Ti3NbN4 (Pm-3m), dilute Al solute by DFT-r2SCAN (remark: it replaces Nb; with a chemical potential of -1.65 eV for the replaced atom) => enthalpy of solution from the pure element -1.89 eV
rock-salt TiC (Fm-3m), dilute Sr solute on Ti's site by DFT-r2SCAN (remark: with a chemical potential of -1.96 eV for the replaced atom) => enthalpy of solution from the pure element 6.69 eV
FeB-type titanium monosilicide, isolated Te solute atom by DFT-r2SCAN (remark: it replaces Si; with a chemical potential of -0.59 eV for the replaced atom) => enthalpy of solution from the pure element 1.89 eV
tetragonal pentamolybdenum trisilicide, isolated Pd solute atom by DFT-r2SCAN (remark: it replaces Mo; with a chemical potential of -0.31 eV for the replaced atom) => enthalpy of solution from the pure element 0.34 eV
Mn6ScSn6 (P6/mmm, No. 191), isolated Ca solute atom by DFT-r2SCAN (remark: it replaces Sc; with a chemical potential of -1.42 eV for the replaced atom) => enthalpy of solution from the pure element -1.42 eV
L10 iron platinum (P4/mmm, No. 123), isolated Sr solute atom by DFT-r2SCAN (remark: it replaces Fe; with a chemical potential of -0.43 eV for the replaced atom) => enthalpy of solution from the pure element 1.60 eV
θ-tantalum mononitride, isolated Pd solute atom by DFT-r2SCAN (remark: it replaces Ta; with a chemical potential of -1.59 eV for the replaced atom) => enthalpy of solution from the pure element 2.64 eV
Ge7Sn (P-43m, No. 215), isolated Zn solute atom by DFT-r2SCAN (remark: it replaces Sn; with a chemical potential of 0.0 eV for the replaced atom) => enthalpy of solution from the pure element 0.71 eV